According to r²SCAN+rVV10, Sr4BiAsO (I4mm, no. 107) has a lattice thermal conductivity κa at room temperature from r2SCAN BTE calculations of 2.08 W/m·K, a lattice thermal conductivity along the b axis at room temperature (BTE, r2SCAN) of 2.08 W/m·K, a r2SCAN BTE lattice thermal conductivity along c at room temperature of 1.53 W/m·K, a phonon mean-free-path at a normalised accumulated thermal conductivity of 0.5 at room temperature (Peierls–Boltzmann equation, r²SCAN) of 22.7 nm, a lattice contribution to the thermal conductivity at room temperature (directional average, single isotope per element, r2SCAN + BTE) of 1.90 W/m·K and a relative weight of four-phonon processes in the scattering of heat-conducting phonons at room temperature (r2SCAN Boltzmann transport) of 10.7 %. According to G₀W₀@r²SCAN, Zr2Zn2Al (Cmmm, no. 65) has a τe at 2 eV (G₀W₀) of 6.0 fs, a G0W0 electron inelastic mean free path at 2 eV of 2.6 nm, a G0W0 electron inelastic mean free path at 5 eV of 0.8 nm, a G0W0 quasiparticle lifetime of holes 2 eV below the Fermi level of 3.9 fs and a hole IMFP at 2 eV (G0W0) of 1.9 nm.